Computed values

Formula  Space group  Case  Theory  Remark  Result  experimental value
Ge3 Si1  P2₁/m  (100) surface plane, H-capped slab of thickness 13.7 Å  HSE  -  calculated minimum direct energy gap 1.298 eV; E_surf with the bulk solid and H₂ molecules as reference states 0.263 J m⁻²  -
H6 Mg2 Sr1  P-31m  (11-20) surface plane, 10.2 Å thin film  HSE  doubtful: the cells may differ in a second way, such as a distortion that only some of them made, so their differences needn't come from the stated change  calculated minimum direct energy gap 3.969 eV  -
S5 Se1 Sn2 Zr1  Cm  2D sheet, 2 ML  TASK  -  calculated minimum direct energy gap 1.699 eV  -
Nb2 S10 Sn3  C2/m  2D sheet, 2 ML  HSE06+D3(BJ)  -  calculated minimum direct energy gap 0.609 eV  -
Ag1 As1 Pb1 S3  P2₁/c  -  HISS+SOC  -  calculated minimum direct energy gap 2.094 eV  -
hafnium oxide (HfO₂)  C2/m  (110) surface plane, 8.9 Å thin film  HSE  -  calculated minimum direct energy gap 6.221 eV  bulk HfO2 (phase not stated): smallest direct gap = 5.9 eV
As2 Ga1 In1  P-4m2  -  HSE  -  calculated minimum direct energy gap 0.639 eV  Ga0.5In0.5As (alloy, F-43m): band gap = 0.72 eV (polycrystal, 300 K, direct, n = 5e16 to 2.5e18 cm-3, photoconductivity)
magnesium boron nitride (Mg₃BN₃)  P6₃/m  (0001) surface plane, 8.9 Å thin film  HSE  -  calculated minimum direct energy gap 3.256 eV  -